Computed values

WC predicts that a (001)-oriented surface of rock salt CaTe (space group Fm-3m) (18.9 Å thick layer) has an ionization potential of 4.50 eV. DFT-LDA predicts that O substituting for N (site 1 of 3) in Ti6CN5 (space group P-1) (1 in 10) (remark: doubtful: it includes the strain energy of another functional's geometry) has a ΔE_sub of -1.44 eV. PBE+D3(BJ) gives a sheet of 2H beta-GaSe (number of layers: 4) a ⟨dNN⟩ of 2.467 Å, a thickness between the outermost atoms of 28.76 Å and an average spacing between adjacent layers of 7.978 Å. GGA-PBE gives neutral V_{O} (site 1 of 4) in MgO4Zn3 (space group R3m) (32-atom supercell) an average outward relaxation of the first-neighbor shell around the defect of -0.161 Å and a largest atomic shift in the host crystal of 0.245 Å. GGA-PBE predicts that Al_{Si} in 2H-CSi (doped with 25% aluminum and biaxially strained by -0.5% in the (0001) plane) (remark: doubtful) has a total spin moment per cell of 0.101 μ_B and a maximum site-projected spin moment of 0.047 μ_B. r²SCAN gives FeNiP4 (space group P2/m) a magnetic moment of 0.10 μ_B/atom. MACE-MPA-0 (machine-learned potential) gives CdCrTe2 (space group R3m) a volume per atom of 34.5 Å³ per atom. HSE gives As_{Se} (site 1 of 4) in a sheet of GeS2Se4Sn2 (dopant: As, 12.5%) (remark: doubtful: the k-mesh, or the interpolation on it, may be too coarse) an electron work function of 5.17 eV. GGA-PBEsol predicts that a (10-10)-oriented surface of MoN (space group P6_3/mmc) (9.8 Å thick layer) has an electron work function of 4.86 eV. Experimentally, MoN (phase not stated) has a work function of 5.33 eV (capacitor top electrode material). GGA-PBEsol gives a (010)-oriented surface of O4TiZr (space group Pc) (14.9 Å thick layer) an ionization potential of 7.17 eV. PET-OMat-S (machine-learned potential) gives a (10-10)-oriented surface of Mo2Ni3P (space group P6_3/mmc) (8.1 Å thick layer) a surface formation energy of 2.34 J/m2. GGA-PBEsol gives Se_{As} in AsGaIn2Sb2 (space group Pmn2_1) (1 out of 4) an a-axis length of 4.418 Å, a lattice parameter b of 13.39 Å, a lattice parameter c of 6.250 Å, a doped-site bond distance d_avg, averaged over the 4 nearest neighbours of 2.725 Å and a relative change in volume per atom of 1.570 %.